Simulation summary

## Ru5V2Ge [Pbam]
r2SCAN meta-GGA results
CIELAB lightness: 85
a*: 0.00
CIELAB yellow-blue coordinate b*: -1
C* value in CIELAB color space: 1

## SnHfRu2 [P4/mmm]
r2SCAN meta-GGA results
CIELAB lightness: 73
a*: 1
CIELAB yellow-blue coordinate b*: 0.00
C* value in CIELAB color space: 1

## SnZr4GeC2 [P-6m2]
r2SCAN meta-GGA results
CIELAB lightness: 76
a*: 0.00
CIELAB yellow-blue coordinate b*: 0.00
C* value in CIELAB color space: 0.00

## Ni3Zn2Ga2 [R-3m]
r2SCAN meta-GGA results
CIELAB lightness: 80
a*: 1
CIELAB yellow-blue coordinate b*: 20
C* value in CIELAB color space: 20

## Sn2Pt9Ta [P4/mmm]
r2SCAN meta-GGA results
CIELAB lightness: 81
a*: -1
CIELAB yellow-blue coordinate b*: 0.00
C* value in CIELAB color space: 1

## CuPd2Ni [P4/mmm]
r2SCAN meta-GGA results
CIELAB lightness: 85
a*: 0.00
CIELAB yellow-blue coordinate b*: 5
C* value in CIELAB color space: 5

## CsBiN [C2/m]
r2SCAN+rVV10 results
CIELAB lightness: 59
a*: 2
CIELAB yellow-blue coordinate b*: 3
C* value in CIELAB color space: 3

## Al3RhTa2 [P6_3/mmc]
r2SCAN meta-GGA results
CIELAB lightness: 75
a*: 2
CIELAB yellow-blue coordinate b*: -1
C* value in CIELAB color space: 2

## Sn4Zr2HfSb2 [C2]
r2SCAN meta-GGA results
CIELAB lightness: 82
a*: -2
CIELAB yellow-blue coordinate b*: 2
C* value in CIELAB color space: 3

## Ga2CaBa [Pnma]
r2SCAN meta-GGA results
CIELAB lightness: 80
a*: -7
CIELAB yellow-blue coordinate b*: 9
C* value in CIELAB color space: 12

## Mo4W5Nb [P4/mmm]
r2SCAN meta-GGA results
CIELAB lightness: 80
a*: 1
CIELAB yellow-blue coordinate b*: 2
C* value in CIELAB color space: 2

## GaIn2Ni7As2 [C2/m]
r2SCAN meta-GGA results
CIELAB lightness: 82
a*: 0.00
CIELAB yellow-blue coordinate b*: 7
C* value in CIELAB color space: 7

## CuRh6Fe [P4/mmm]
r2SCAN meta-GGA results
CIELAB lightness: 90
a*: 0.00
CIELAB yellow-blue coordinate b*: 3
C* value in CIELAB color space: 3

## Ga3CuSc2 [Pmm2]
r2SCAN meta-GGA results
CIELAB lightness: 76
a*: 1
CIELAB yellow-blue coordinate b*: 6
C* value in CIELAB color space: 6

## ZrBiSr2O6 [P2_1/c]
r2SCAN meta-GGA results
CIELAB lightness: 54
a*: -20
CIELAB yellow-blue coordinate b*: 25
C* value in CIELAB color space: 32

## ZrSiSb2 [Pm]
r2SCAN meta-GGA results
CIELAB lightness: 79
a*: 2
CIELAB yellow-blue coordinate b*: 1
C* value in CIELAB color space: 2

## RuNi6W2 [C2/m]
r2SCAN meta-GGA results
CIELAB lightness: 84
a*: -1
CIELAB yellow-blue coordinate b*: 1
C* value in CIELAB color space: 1

## Sn2NbTi3N2 [P3m1]
r2SCAN meta-GGA results
CIELAB lightness: 76
a*: 2
CIELAB yellow-blue coordinate b*: 1
C* value in CIELAB color space: 2

## Ni2Y5Sb [I4/mcm]
r2SCAN meta-GGA results
CIELAB lightness: 76
a*: 2
CIELAB yellow-blue coordinate b*: 7
C* value in CIELAB color space: 7

## Zr6CO2N3 [C2/m]
r2SCAN meta-GGA results
CIELAB lightness: 90
a*: 0.00
CIELAB yellow-blue coordinate b*: 9
C* value in CIELAB color space: 9

## Ag2ZrMg [P4/mmm]
r2SCAN meta-GGA results
CIELAB lightness: 72
a*: 7
CIELAB yellow-blue coordinate b*: 1
C* value in CIELAB color space: 7

## SnAlPd5 [P4/mmm]
r2SCAN meta-GGA results
CIELAB lightness: 85
a*: -1
CIELAB yellow-blue coordinate b*: 5
C* value in CIELAB color space: 5

## AgCu3Ni4O12 [Im-3]
r2SCAN+U results
CIELAB lightness: 64
a*: 5
CIELAB yellow-blue coordinate b*: 4
C* value in CIELAB color space: 6

## Heusler SnZrCo2
r2SCAN meta-GGA results
CIELAB lightness: 76
a*: 4
CIELAB yellow-blue coordinate b*: -2
C* value in CIELAB color space: 5